Calculated properties

WMo3Se4S4 (P3m1) | r2SCAN+rVV10 and r2SCAN (remark: signs depend on the cell's orientation) | piezoelectric charge coefficient d15 0.0 pC/N | piezoelectric charge coefficient d22 0.3 pC/N | piezoelectric charge coefficient d31 0.0 pC/N | piezoelectric charge coefficient d33 -0.1 pC/N
monoclinic calcium copper rhodium oxide (Ca$_3$CuRhO$_6$) (No. 15), at a temperature of 600 K | r2SCAN | phonon thermal conductivity along the a axis 2.4 W m⁻¹ K⁻¹ | b-axis lattice thermal conductivity 1.6 W m⁻¹ K⁻¹ | c-axis lattice thermal conductivity 2.5 W m⁻¹ K⁻¹
tetragonal CoMnTeO$_6$ (No. 102), at a temperature of 300 K | r2SCAN+U | cubic-to-harmonic force ratio in percent at classical thermal displacements 14 | percent of heat-carrying phonon scattering due to four-phonon processes 3 | percentage contribution of tunneling to thermal conductivity 1
CsK2Fe3(P2O7)2Cl (P-1) | r2SCAN+U and HSE06 | highest infrared-active longitudinal optical mode frequency 1249 cm^-1
orthorhombic Ba$_3$BPS$_7$ (No. 62) | r2SCAN+rVV10 | rms displacement of Ba along the a axis at 298 K 0.114 Å | root mean square displacement (RMSD) of Ba along the crystallographic b axis at 298 K 0.124 Å | rms vibrational amplitude of barium in the c direction at 298 K 0.110 Å | rms displacement of B along the a axis at 298 K 0.107 Å | root mean square displacement (RMSD) of B along the crystallographic b axis at 298 K 0.111 Å | rms vibrational amplitude of boron in the c direction at 298 K 0.106 Å
orthorhombic barium aluminum phosphide (Ba$_3$Al$_2$P$_4$) (No. 62), holes | HSE06 + SOC | Seebeck coefficient (1e+18 cm⁻³ doping, 300 K) 594 μV K⁻¹ | Seebeck coefficient (1e+19 cm⁻³ doping, 300 K) 396 μV K⁻¹ | Seebeck coefficient (1e+20 cm⁻³ doping, 300 K) 207 μV K⁻¹ | Seebeck coefficient (1e+21 cm⁻³ doping, 300 K) 53 μV K⁻¹
tetragonal TbAsO$_4$ (No. 141) | r2SCAN | single-axis rms displacement u$_{rms}$ (Tb, 0 K) 0.030 Å | single-axis rms displacement u$_{rms}$ (As, 0 K) 0.033 Å | single-axis rms displacement u$_{rms}$ (O, 0 K) 0.058 Å
rhombohedral lutetium sulfide (Lu$_2$S$_3$) (No. 167), at a temperature of 300 K | r2SCAN | cubic-to-harmonic force ratio in percent at classical thermal displacements 18 | percent of heat-carrying phonon scattering due to four-phonon processes 6 | percentage contribution of tunneling to thermal conductivity 2
rhombohedral scandium molybdenum oxide (Sc$_6$MoO$_{12}$) (No. 148), electrons as charge carriers | r2SCAN + SOC (remark: The electrons are so heavy that they may hop rather than move in bands, which the calculation assumes) | maximum power factor divided by relaxation time at 300 K 6.7 ×10¹⁰ W/(m K² s) | maximum power factor divided by relaxation time at 600 K 5.9 ×10¹⁰ W/(m K² s) | maximum power factor divided by relaxation time at 900 K 5.8 ×10¹⁰ W/(m K² s)
monoclinic Na$_4$ScSbO$_6$ (No. 5), at a temperature of 600 K | r2SCAN | phonon frequency below which 50% of the heat is carried for a grain size of 100 nm 84 cm^-1 | phonon frequency below which 90% of the heat is carried for a grain size of 100 nm 280 cm^-1
monoclinic LiLa(CO$_3$)$_2$ (No. 15), at a temperature of 600 K | r2SCAN | phonon frequency below which 50% of the heat is carried 59 cm^-1 | phonon frequency below which 90% of the heat is carried 228 cm^-1
hexagonal intermetallic LaPdIn (No. 189) | r2SCAN | mean onsite force constant of the lanthanum atoms 76 N/m | mean onsite force constant of the palladium atoms 55 N/m | mean onsite force constant of the indium atoms 79 N/m